| compound | space group | functional | result |
|---|---|---|---|
| HfAuSi | Cmcm | r²SCAN | average Bader volume of Hf 13.7 Å^3; average Bader volume of Au 21.5 Å^3; average Bader volume of Si 16.1 Å^3 |
| IrCuSn4 | I4/mcm | r²SCAN | average Bader volume of Ir 21.8 Å^3; average Bader volume of Cu 14.2 Å^3; average Bader volume of Sn 21.6 Å^3 |
| YCo3Ga2 | Cmmm | r²SCAN | average Bader volume of Y 15.2 Å^3; average Bader volume of Co 15.1 Å^3; average Bader volume of Ga 14.6 Å^3 |
| Na5Co3F12 | P-62m | r2SCAN+U | average Bader volume of Na 8.0 Å^3; average Bader volume of Co 8.6 Å^3; average Bader volume of F 14.1 Å^3 |
| Cu<sub>2</sub>NiF<sub>6</sub> | C2/c | r2SCAN+U | average Bader volume of Cu 9.5 Å^3; average Bader volume of Ni 8.8 Å^3; average Bader volume of F 12.5 Å^3 |
| Nd3Pd5Sn5 | C2/m | r²SCAN | average Bader volume of Nd 20.0 Å^3; average Bader volume of Pd 21.2 Å^3; average Bader volume of Sn 23.5 Å^3 |
| Yb<sub>3</sub>Co | Pnma | r²SCAN | average Bader volume of Yb 23.9 Å^3; average Bader volume of Co 32.0 Å^3 |
| Sc<sub>3</sub>GaO<sub>6</sub> | Cmc2<sub>1</sub> | r²SCAN | average Bader volume of Sc 8.4 Å^3; average Bader volume of Ga 8.8 Å^3; average Bader volume of O 12.7 Å^3 |